Calculated properties

At the r²SCAN+D3(BJ)-ATM level, neutral niobium on the arsenic site in triclinic AsNbO4 [P-1] (36-atom cell) shows a total magnetization of the cell of 2 Bohr magnetons and a highest spin moment of any atom of 0.588 Bohr magnetons. At the r²SCAN+D3(BJ) level, a neutral Al-on-Se antisite in AlSeAt [C2/m] (36-atom cell) shows a total magnetization of the cell of 1 Bohr magnetons and a highest spin moment of any atom of 0.101 Bohr magnetons.